Calculated properties

formula & space group & system & functional & remark & average electron effective mass [mₑ] \\
\hline
C2H8ClNOPb & P-1 & - & r²SCAN+D3(BJ) & - & 2.95 \\
Sr4TiGeO8 & Cmmm & - & DFT (r2SCAN) & doubtful & 1.76 \\
lanthanum zirconium oxide (La2Zr2O7) & Fd-3m & under biaxial strain of +2% in the (001) plane, other dimensions fixed & DFT-PBEsol & - & 0.96 \\
SnMn2Se4 & I-42m & - & DFT (r2SCAN) & - & 0.80 \\
BiCs3O4 & Imm2 & - & DFT-PBEsol & - & 0.55 \\
2H-CuYO2 & - & ε_biax = +2.4% in the (10-10) plane & DFT-PBEsol & - & 0.71 \\
C16H12N2O8PtS4 & P-1 & pressure: 4 GPa & rVV10 & doubtful: the cell isn't fully relaxed & 1.14 \\
La2TaNbO8 & C2 & - & TASK & - & 2.97 \\
lithium carbodiimide (Li2CN2) & I4/mmm & ε_biax = +0.5% in the (001) plane & optB88-vdW & - & 0.83 \\
tetragonal perovskite strontium tin oxide & - & ε_biax = +1.5% in the (001) plane & DFT-PBEsol & - & 0.28 \\
Pb2Sr3O7 & I4/mmm & - & DFT-PBEsol & - & 0.29 \\
Pb2BaTe3 & P-3m1 & ε_biax = +0.5% in the (0001) plane & AM05 & - & 0.18 \\
ZrSnO3 & Amm2 & under biaxial strain of +1% in the (010) plane, other dimensions fixed & DFT-PBEsol & - & 0.37 \\
tristrontium aluminate (Sr3Al2O6) & I4/mmm & ε_biax = +1.2% in the (100) plane & DFT (LDA) & - & 0.53 \\
ordered CdTe0.75Se0.25 & P-43m & under biaxial strain of +1.6% in the (001) plane, other dimensions fixed & DFT (r2SCAN) & - & 0.08 \\
AuCs5AsP & R-3m & R-3m ordered phase, 100% dissimilar pairs & DFT (r2SCAN) & - & 0.44 \\
Cd4BeMgSe6 & P3m1 & - & GLLB-SC & - & 0.14 \\
Na2LaYSe4 & P2/m & - & BLYP & doubtful & 0.57 \\
MgCu2SiSe4 & Pmn21 & -1% uniaxial strain along [010] & DFT-PBEsol & - & 0.12 \\
C6H9TlF3NO & P21/c & - & HSE06+D3(BJ) & doubtful & 7.69 \\
Cu2Sc2Se2TeS & P1 & on the lattice of Cu2Al2Se2TeS & DFT (r2SCAN) & - & 1.05 \\
strontium nitride chloride (Sr2NCl) & R-3m & - & DFT (r2SCAN) & - & 0.54 \\
Sc3InAlN5 & R3m & -0.75% biaxial strain in the (10-10) plane & DFT (r2SCAN) & doubtful & 0.49 \\
Mg2SiSe4 & P-3m1 & - & DFT (r2SCAN) & - & 0.23 \\